First-principles data

Formula & Symmetry & System & Method & Remark & Result \\
\hline
Fr2Se3 (110) & Cmc21 & film thickness 19.5 Å & HISS & - & electron affinity 2.24 eV \\
Ni4SrO8 & R-3m & point defect Co_Ni (site 1 of 2), 6.25% Co doping & HSE06 & - & M_tot per cell 7 μB; largest on-site spin moment 1.659 μB \\
InAuMg & - & (110) thin film, thickness ~9 Å, Ag replacing the outermost Au atoms & r2SCAN & - & work function 4.08 eV \\
Ag3Pt (11-20) & R-3m & film thickness 8.4 Å & r²SCAN+SOC & - & theoretical energy band gap 0.00 eV \\
ZnPdLa2 & P21/m & point defect Mg_Zn, substituted fraction x = 1/8 & HSE06 & - & substitutional energy 0.70 eV \\
Co11Ir & P-6m2 & point defect Rh_Co (site 3 of 6), 9.09% Rh doping & PBEsol & - & electronic DOS in a window of about ±0.4 eV centered on the Fermi energy 1.111 states/eV per atom; spin polarization around the Fermi energy -26.87 %; M_tot per cell 16.85 μB; largest on-site spin moment 1.765 μB \\
Y2BiTe & R-3m & (11-20) surface, 10.9 Å film & SG4 & - & work function 3.16 eV \\
Cu6CaSb4 & P3 & point defect V_Cu^{×} (7-fold site), 33-atom host supercell, chemical potentials taken from the elemental phases & LDA & doubtful: it includes the strain energy of another functional's geometry & ΔE_f -0.01 eV \\
Cd5S3Se2 & Cm & point defect As_S (site 1 of 2), substituted fraction x = 1/9 & HSE06 & doubtful: it includes the strain energy of another functional's geometry & substitutional energy 2.60 eV \\
Al2Ga2Te3Se3 & P1 & - & evGW0@r²SCAN & - & theoretical energy band gap 1.69 eV \\
Ga6AsSb5 & R3 & point defect Al_Ga (site 4 of 4), substituted fraction x = 1/12 & PBEsol & - & substitutional energy 0.03 eV \\
In4P3Sb (11-20) & R3m & film thickness 6.4 Å & r2SCAN & - & electron affinity 4.45 eV \\